Computed values

TaVNbRu in P4mm, on the lattice of TaVMoRu
functional: MACE-MPA-0 (machine-learned potential)
lowest q = 0 optical phonon frequency ν_opt (minus sign if imaginary): 140.4 cm^-1

tetragonal WCu4 in I4/mmm, No. 139
functional: PBEsol
lowest q = 0 optical phonon frequency ν_opt (minus sign if imaginary): 94.16 cm^-1

hexagonal Zr2S in P63/mmc, No. 194, -1.5% uniaxial strain along [0001]
functional: HSEsol
lowest q = 0 optical phonon frequency ν_opt (minus sign if imaginary): 90.71 cm^-1

rhombohedral LaTeF in R-3m, No. 166
functional: PBEsol
lowest q = 0 optical phonon frequency ν_opt (minus sign if imaginary): 13.53 cm^-1
average high-frequency dielectric constant: 7.128
n∞ (orientational average): 2.670

triclinic Cd4Zn2Se2Te3S in P1, No. 1
functional: Stillinger-Weber (force field)
lowest q = 0 optical phonon frequency ν_opt (minus sign if imaginary): 65.19 cm^-1

orthorhombic Lu2PtAl in Amm2, No. 38
functional: PBEsol
lowest q = 0 optical phonon frequency ν_opt (minus sign if imaginary): 75.47 cm^-1

high-pressure clinoenstatite (magnesium metasilicate), -0.75% biaxial strain in the (001) plane
functional: rigid-ion Morse (force field)
lowest q = 0 optical phonon frequency ν_opt (minus sign if imaginary): 103.3 cm^-1

LaPdSn in P-62m, +4.5% uniaxial strain along [11-20], other dimensions held
functional: r²SCAN
lowest q = 0 optical phonon frequency ν_opt (minus sign if imaginary): 59.63 cm^-1

rhombohedral Bi in R-3m, +1.5% uniaxial strain along [1-100]
functional: PBEsol
lowest q = 0 optical phonon frequency ν_opt (minus sign if imaginary): 58.91 cm^-1

tetragonal RbZnP in P4/nmm, No. 129
functional: PBEsol
lowest q = 0 optical phonon frequency ν_opt (minus sign if imaginary): 46.55 cm^-1

orthorhombic Ba4BiAsO8 in Cmmm, No. 65, +0.75% uniaxial strain along [100]
functional: PBEsol
lowest q = 0 optical phonon frequency ν_opt (minus sign if imaginary): -55.98 cm^-1

rhombohedral ScGaCO in R-3m, No. 166
functional: HSE06
lowest q = 0 optical phonon frequency ν_opt (minus sign if imaginary): 109.6 cm^-1

triclinic KB3S5 in P1, No. 1, +2.4% uniaxial strain along [010], other dimensions held
functional: r²SCAN
lowest q = 0 optical phonon frequency ν_opt (minus sign if imaginary): 67.44 cm^-1

triclinic ordered Cd0.5Zn0.5SiSb0.5P1.5 in P1, No. 1, at 2 GPa
functional: r²SCAN
lowest q = 0 optical phonon frequency ν_opt (minus sign if imaginary): 69.45 cm^-1

Pb3SnS2Te2 in P3m1, at 6 GPa
functional: r²SCAN
lowest q = 0 optical phonon frequency ν_opt (minus sign if imaginary): -26.12 cm^-1

TiSi2-type RuAl2, +1.5% uniaxial strain along [010], other dimensions held
functional: r²SCAN
lowest q = 0 optical phonon frequency ν_opt (minus sign if imaginary): 131.6 cm^-1